1. TaVMn2 (P4/mmm): DFT (r2SCAN) worst-axis resistivity scaling figure of merit ρ0 × λ 17.5 ×10⁻¹⁶ Ω m²